{"compound": "H-terminated Si0.5Ge0.5(001)-(2×1), pseudomorphically strained to Si (−2.0%)", "system": "reaction Si2H6(g) + H* → SiH3* + SiH4(g) (exchange with a surface group; the molecule's Si atom gives one of its own H atoms to the leaving group, and takes the surface's) at a surface Si atom, 2.36 nm² simulation cell", "method": "transition-state theory on ωB97M-V//r2SCAN+rVV10", "remark": "not checked against measurements; one random arrangement of the alloy", "log10 of the rate constant in s⁻¹ from the adsorbed state at 800 °C": 3.9, "log10 of the rate constant in s⁻¹ from the adsorbed state at 1000 °C": 5.3}
{"compound": "α-cristobalite SiO2(101) with 4.9 single silanols per nm²", "system": "reaction O-H* + O-AlCl2* → (O)2AlCl* + HCl (later ligand exchange; following O-H* + AlCl3 → O-AlCl2* + HCl; the grafted Al is bonded to one O and one OH of the surface), 1.63 nm² cell", "method": "transition-state theory on ωB97M-V//r2SCAN+rVV10 with a CCSD(T) cluster correction", "remark": "r2SCAN+rVV10 missed its lab check on barriers; a lower path may exist; the products lie above the transition state", "log10(k/s⁻¹) at 100 °C": -3.1, "log10(k/s⁻¹) at 200 °C": 0.4, "log10(k/s⁻¹) at 300 °C": 2.7, "log10(k/s⁻¹) at 400 °C": 4.3}
{"compound": "clean vicinal Si(001)-2×1 with rebonded SB steps", "system": "reaction SiH4(g) → SiH3* + H* (dissociative adsorption) at the two atoms of the upper terrace's last dimer (bare Si and bare Si), 4.73 nm² simulation cell", "method": "transition-state theory on rev-vdW-DF2//r2SCAN+rVV10", "remark": "r2SCAN+rVV10 missed its lab check on barriers; the steps were kept buckled, though a level form with spins is lower in some methods", "log10 of the rate constant in s⁻¹ from the adsorbed state at 800 °C": 9.6, "log10 of the rate constant in s⁻¹ from the adsorbed state at 1000 °C": 9.9}
{"compound": "aminated m-HfO2(001) (3.8 bridging NH2/nm², 3.8 bridging OH/nm²)", "system": "etch step *Hf + *OH + HF(g) + NH3(g) → *Hf-F + H2O(g) + NH3(g) (HF turning OH into H2O, with NH3 as the proton's relay), in-plane supercell area: 1.06 nm2", "method": "transition-state theory on ωB97M-V//r2SCAN+rVV10", "remark": "not checked against measurements; the barrier may be largely the molecule's release from another site; the products lie above the transition state; the surface is metastable, as it has a lower form", "log10 of the rate constant (s⁻¹) from the adsorbed state at 25 °C": 2.2, "log10 of the rate constant (s⁻¹) from the adsorbed state at 250 °C": 6.6, "log10 of the rate constant (s⁻¹) from the adsorbed state at 600 °C": 9.0}